| crystal | space group | case | theory | DOS near E_F (about ±0.2 eV) [states/eV per atom] | strain energy per atom [meV atom⁻¹] | shear stress τ [GPa] |
|---|---|---|---|---|---|---|
| Ag3Cu3Sn2 | Pm | applied [010]–[100] shear of +1.5% | DFT-PBEsol | 0.288 | 0.435 | 0.580 |